Computed values

crystal & symmetry & system & theory & remark & result & measured \\
\hline
ordered In$_{0.875}$Ga$_{0.125}$P & F$\bar{4}$3m & O$_{i}$ center & the study of a defect (r²SCAN+rVV10, against HSE06's band edges) & - & defect's formation energy in mid-gap, under the growth that favours it 1.48 eV; interstitial's formation energy in mid-gap, from its element -1.80 eV & - \\
Mn$_{13}$Ge$_2$ & P$\bar{1}$ & - & DFT (r2SCAN) & - & mean energy of a set of vacancies 1.01 eV & - \\
Pd$_2$Ag$_2$Al & I4/mmm & (001) face & RPA, on RPBE's structures & - & adsorption energy of OH in the RPA 0.40 eV; adsorption energy of O in the RPA 1.96 eV; adsorption energy of O less that of OH in the RPA 1.56 eV & - \\
Sr2Bi2Te5 & P-3m1 & (0001) surface, against: Si & band alignment (HSE06, as a correction to r²SCAN+rVV10) & - & barrier for electrons from silicon by HSE06 -0.06 eV; barrier for holes from silicon by HSE06 -0.08 eV; limiting barrier from silicon by HSE06 -0.08 eV & - \\
BaPb(BO$_3$)$_2$ & R$\bar{3}$ & - & DFT (r2SCAN) & - & electronic permittivity by r2SCAN 3.56 & - \\
ordered V$_5$Ge$_{1.5}$Si$_{1.5}$ & Fmm2 & - & DFT (r2SCAN) & - & elongation of the equilibrium shape 1.06; flatness of the equilibrium shape 1.12; share of the equilibrium shape on its main form of face 28 %; mean surface energy of the equilibrium shape 2.116 J/m²; formation energy of a 5 nm particle -0.281 eV per atom; sphericity of the equilibrium shape 0.97 & - \\
Cu$_8$Si & I4/mmm & (301) face & DFT (r2SCAN) & on (301), next to Cu & barrier to splitting gaseous H2 in r2SCAN 0.38 eV; energy of H2's fragments side by side in r2SCAN -0.66 eV; transition-state energy for splitting H2 in r2SCAN 0.38 eV & - \\
Na$_5$Zr$_2$F$_{13}$ & C2/m & - & r²SCAN+rVV10 & - & shear modulus 25 GPa; Young's modulus 64 GPa & - \\
trimanganese silicide (Mn$_3$Si) & P6$_3$/mmc & - & DFT (r2SCAN) & - & formation energy -0.21 eV per atom & Mn3Si (Fm-3m): formation enthalpy -25.6 kcal/mol (298 K) \\
Ti$_{27}$BC$_{27}$ & P3m1 & nonmagnetic calculation & DFT (r2SCAN) & - & density 4.88 g/cm³; cohesive energy 7.08 eV/atom; states at Fermi level 0.18 per eV per atom & - \\
Ti$_2$Ni$_{21}$B$_6$ & Fm$\bar{3}$m & (111) face, nonmagnetic calculation & DFT (r2SCAN) & - & work function 4.93 eV & - \\
Y$_3$Ni$_2$In$_3$ & P$\bar{6}$2m & (10$\bar{1}$0) face, slab: large & DFT (r2SCAN) & - & adsorption energy of O by r2SCAN -2.19 eV & - \\
TlBiS2 & R-3m & - & r²SCAN+rVV10 & - & shear modulus 25 GPa; Young's modulus 64 GPa & - \\
Na$_4$Sr$_2$SiAs$_4$ & Cc & - & hybrid DFT (HSE06) & - & volume 26.6 Å³ per atom & - \\
CsSbSe$_2$ & P2$_1$/c & - & DFT (r2SCAN) & - & electronic permittivity by r2SCAN 6.24 & - \\
RbCd2Cl5 & Cmcm & - & r²SCAN+U, scaled to measurement & - & energy of Mn²⁺'s emission from r2SCAN+U 1.83 eV & - \\
D019 MoRh$_3$ & - & - & DFT (r2SCAN) & - & formation energy -0.26 eV per atom & - \\
YSc$_2$N$_3$ & P$\bar{3}$m1 & - & DFT (r2SCAN) & - & magnetic moment 0.00 μB per atom & - \\
Cu$_8$RhB$_8$C$_{31}$N$_{32}$ & P1 & - & DFT (r2SCAN) & - & bulk modulus 55 GPa & - \\
V$_3$SiN & Cmcm & - & DFT (r2SCAN) & - & magnetic moment 0.00 μB per atom & - \\
TiFe$_2$Al$_5$ & I4/mmm & (116) face & DFT (r2SCAN) & - & work function 4.33 eV & - \\
NbW$_7$ & P4/mmm & - & DFT (r2SCAN) & - & bulk modulus 301 GPa & - \\
Ba$_3$V$_4$O$_{13}$ & C2/c & face: (3 1 1) & a learned potential, on slabs that it relaxed and DFT didn't & - & mean surface energy of the equilibrium shape, from slabs that a learned potential relaxed and DFT didn't 0.59 J/m²; share of the equilibrium shape on its main form of face, from slabs that a learned potential relaxed and DFT didn't 29 %; flatness of the equilibrium shape, from slabs that a learned potential relaxed and DFT didn't 1.24; elongation of the equilibrium shape, from slabs that a learned potential relaxed and DFT didn't 1.05; sphericity of the equilibrium shape, from slabs that a learned potential relaxed and DFT didn't 0.91; share of the equilibrium shape on {311}, from slabs that a learned potential relaxed and DFT didn't 10 % & - \\
CsDyHgTe$_3$ & Cmcm & (010) face & r²SCAN+rVV10 & 4f levels left out & semilocal electron affinity 1.54 eV; semilocal ionisation energy 2.82 eV & - \\